With transition-state theory on RPBE//r2SCAN+rVV10, we obtain for the reaction O-SiH(NMe2)2* + OH → O-SiH(NMe2)(OH)* + NMe2 (ligand's substitution by a radical; following O-H* + SiH(NMe2)3 → O-SiH(NMe2)2* + HNMe2; the grafted Si is bonded to one O of the surface) on α-cristobalite SiO$_{2}$(101) with a single-silanol surface concentration of 4.9 × 10¹⁴ cm⁻² (lateral cell size 1.63 nm²) (remark: not checked against measurements; a higher saddle may lie on the way; an electron probably moves, or a bond changes, on adsorption; the surface has already gained unpaired spins) a log10 of the rate constant (s⁻¹) for reaction from the adsorbed state at 100 °C of 10.2, a log10 of the rate constant (s⁻¹) for reaction from the adsorbed state at 200 °C of 10.8, a log10 of the rate constant (s⁻¹) for reaction from the adsorbed state at 300 °C of 11.2 and a log10 of the rate constant (s⁻¹) for reaction from the adsorbed state at 400 °C of 11.5.
With transition-state theory on rev-vdW-DF2//r2SCAN+rVV10, we obtain for the reaction Si2H5* + H* → SiH2* + SiH4(g) (elimination from an adsorbed fragment; the group's SiH3 leaves with the other site's H, and its Si atom bonds to that site) at neighbouring atoms of two dimers in one row (Ge-Si2H5 and Ge-H) on otherwise H-covered Ge(001)-2×1 (2.56 nm² cell) (remark: not checked against measurements; a lower path may exist) a base-10 logarithm of the barrier-crossing rate constant in s⁻¹ at 300 °C of -5.0, a base-10 logarithm of the barrier-crossing rate constant in s⁻¹ at 400 °C of -2.2 and a base-10 logarithm of the barrier-crossing rate constant in s⁻¹ at 500 °C of -0.1.